ordered In0.8Al0.2P0.4As0.6 (space group #160)
functional: rVV10
calculated Eg: 0.00 eV

Ni2RuMo (space group #47)
functional: PBEsol
enthalpy of formation: 0.04 eV atom⁻¹